Calculations on Ag2CdSe4 (I41/a) (at 2 GPa) with r²SCAN (remark: doubtful: the cell's symmetry or starting geometry may have kept it from a lower structure) yield a lattice constant a of 6.978 Å, a lattice constant c of 12.85 Å, a density of 6.837 g/cm³, a mean distance to the nearest neighbour of 2.537 Å, a shortest distance from Ag to its first shell of neighbours of 2.493 Å and a longest distance from Ag to its first shell of neighbours of 2.522 Å.